Computed values

r2SCAN predicts that rhombohedral Fe-Ir compound Fe3Ir (space group #166) has a magnetic moment of 2.33 μB per atom.